| formula | case | method | remark | result |
|---|---|---|---|---|
| hydroxylated anatase TiO2(001), with 4.7 terminal OH per nm² | I atom (in HI2OTi; bonded to Ti; accepting an H bond from O; one of 2 alike) of the adsorbed product of the step O-TiI3* + H2O → O-TiI2(OH)* + HI (earlier: TiI4 binds at O-H and loses I as HI), coverage 0.78 per nm² | PBEsol ΔSCF on r2SCAN+rVV10 geometries | not checked against measurements; the real surface's full reconstruction is left out; the product may have lower forms | core-level I 3d5/2 binding-energy shift (relative to I bonded to Ti in gaseous titanium tetraiodide) -1.58 eV |
| (1̄11)-oriented monoclinic HfO₂ after surface hydroxylation (2.3 × 10¹⁴ terminal and 2.3 × 10¹⁴ bridging OH groups/cm²) | I atom (in I3Si; bonded to Si, and to Hf of the surface) of reacted SiI4 (split into I3Si (on Hf and O) and I (on Hf)), at a coverage of 0.76/nm² | HSE06 ΔSCF on r2SCAN+rVV10 geometries | not checked against measurements; other products may be lower | core-level I 3d5/2 binding-energy shift (relative to I bonded to Si in gaseous SiI4) -0.82 eV |
| clean (110) surface of tungsten | I atom (in I3Ti; bonded to Ti, and to 3 W of the surface; one of 2 alike) of reacted TiI4 (split into I3Ti (on W) and I (on W)), at a coverage of 0.88/nm² | r2SCAN ΔSCF on r2SCAN+rVV10 geometries | not checked against measurements; other products may be lower | core-level I 3d5/2 binding-energy shift (relative to I bonded to Ti in gaseous titanium tetraiodide, after adding the adsorbate-free surface's work function) -0.77 eV; initial-state part of the I 3d5/2 shift (relative to I bonded to Ti in gaseous titanium tetraiodide, after adding the adsorbate-free surface's work function) 1.58 eV; final-state (screening) part of the I 3d5/2 shift (relative to I bonded to Ti in gaseous titanium tetraiodide, after adding the adsorbate-free surface's work function) -2.35 eV |
| clean (100) surface of TiN | I atom (in I3Si; bonded to Si, and to Ti of the surface; one of 2 alike) of reacted SiI4 (split into I3Si (on Ti) and I (on Ti)), at a coverage of 0.86/nm² | RPBE ΔSCF on r2SCAN+rVV10 geometries | not checked against measurements; other products may be lower | core-level I 3d5/2 binding-energy shift (relative to I bonded to Si in gaseous SiI4, after adding the adsorbate-free surface's work function) -3.58 eV |
| Si(100)-(2×1), with one OH and one H on each dimer, and every OH on the same side of the row | I atom (bonded to Ti; one of 4 alike) of intact adsorbed TiI4, coverage 0.85 per nm² | HSE06 ΔSCF on r2SCAN+rVV10 geometries | not checked against measurements; the surface is metastable, as it has a lower form; less sure, as electrons probably drifted into a level that the hole pulls down | core-level I 3d5/2 binding-energy shift (relative to I bonded to Ti in gaseous titanium tetraiodide) -1.97 eV |
| (2×1)-reconstructed Si₀.₅Ge₀.₅(100) with each dimer atom capped by a single Cl | I atom (in H2ISi; bonded to Si) of reacted SiH2I2 (split into ClH2ISi (with Cl from the slab, with no bond to the surface) and I (on Ge)), at a coverage of 0.82/nm² | r2SCAN ΔSCF on r2SCAN+rVV10 geometries | not checked against measurements; one random arrangement of the alloy; other products may be lower | core-level I 3d5/2 binding-energy shift (relative to I bonded to Si in gaseous SiH2I2) -0.93 eV; initial-state part of the I 3d5/2 shift (relative to I bonded to Si in gaseous SiH2I2) 0.08 eV; final-state (screening) part of the I 3d5/2 shift (relative to I bonded to Si in gaseous SiH2I2) -1.01 eV |
| structurally distorted (100)-oriented cubic TaN with a bare surface | I atom (in I2Si; bonded to Si, and to Ta of the surface; one of 2 alike) of reacted SiI4 (split into I2Si (on Ta) and 2 × I (on Ta)), at a coverage of 0.65/nm² | PBEsol ΔSCF on r2SCAN+rVV10 geometries | not checked against measurements; the thin slab distorts; the surface is metastable, as it has a lower form; the slab is probably too thin, so it may be 0.4 eV off; other products may be lower | core-level I 3d5/2 binding-energy shift (relative to I bonded to Si in gaseous SiI4, after adding the adsorbate-free surface's work function) -3.31 eV |
| clean (111) surface of Cu₂O | I atom (in H2ISi; bonded to Si, and to Cu of the surface) of reacted SiH2I2 (split into H2ISi (on Cu and O) and I (on Cu)), at a coverage of 0.81/nm² | r2SCAN ΔSCF on r2SCAN+rVV10 geometries | not checked against measurements; another termination may be more stable; the surface is metastable, as it has a lower form; includes a rearrangement of the slab; other products may be lower | core-level I 3d5/2 binding-energy shift (relative to I bonded to Si in gaseous SiH2I2) -0.85 eV; initial-state part of the I 3d5/2 shift (relative to I bonded to Si in gaseous SiH2I2) 1.04 eV; final-state (screening) part of the I 3d5/2 shift (relative to I bonded to Si in gaseous SiH2I2) -1.89 eV |